r²SCAN+D3(BJ) gives the neutral V$_\text{Li}$ defect (site 1 of 2) in Li2 Sc1 Se4 Y1 (P2/m) (32-atom supercell, elemental reference states) an E$_{form}$ of 3.3 eV.
vdW-DF3-opt1 gives the neutral S$_\text{i}$ defect in Nb1 S7 Se1 W3 (Cm) (24-atom supercell, elemental reference states) (remark: doubtful: it includes the strain energy of another functional's geometry) an E$_{form}$ of 2.2 eV.
r²SCAN+D3(BJ) gives the neutral Vac$_\text{W}$ defect in V1 W1 (Pm$\bar{3}$m) (W-rich case, periodic cell with 32 atoms) an E$_{form}$ of 4.1 eV.
r²SCAN+rVV10 gives the neutral V$_\text{Cr}$ defect in Cr1 Fe2 Mn5 (I4/mmm) (32-atom supercell, elemental reference states) (remark: doubtful: it includes the strain energy of another functional's geometry) an E$_{form}$ of 2.1 eV.
r²SCAN gives the neutral V$_\text{Nb}$ defect (site 1 of 3) in a sheet of Nb3 Se8 W1 (36-atom supercell, elemental reference states) an E$_{form}$ of 5.3 eV.
r²SCAN predicts that a neutral Sn interstitial in Ti6GaSn2 (P31m) (27-atom cell, from the pure elements) has an E$_{form}$ of 3.8 eV.
GGA-PBEsol gives the neutral V$_\text{Ni}$ defect (site 2 of 2) in Ni3 Ru1 Si8 (Fmmm) (24-atom supercell, elemental reference states) an E$_{form}$ of 2.4 eV.
WC gives the neutral V$_\text{Ru}$ defect in Co1 Mo1 Ru1 Ti3 (P4mm) (24-atom supercell, elemental reference states) (remark: doubtful: it includes the strain energy of another functional's geometry) an E$_{form}$ of 3.2 eV.
r²SCAN gives the neutral V$_\text{Ge}$ defect (site 1 of 4) in Ge4 Se2 Sn3 Te5 (Cm) (42-atom supercell, elemental reference states) an E$_{form}$ of 0.1 eV.
PET-OMat-S (machine-learned potential) gives the neutral Zr$_\text{i}$ defect in Hf1 N4 Ti4 Zr3 (Pm) (24-atom supercell, elemental reference states) an E$_{form}$ of 4.7 eV.
r²SCAN+rVV10 predicts that a neutral Sn vacancy in Ti6PdSn (Pm-3) (32-atom cell, from the pure elements) has an E$_{form}$ of 4.3 eV.
r²SCAN predicts that the neutral Zr$_\text{i}$ defect in Si3 Ti1 W1 Zr3 (P$\bar{6}$c2) (32-atom supercell, elemental reference states) has an E$_{form}$ of 4.1 eV.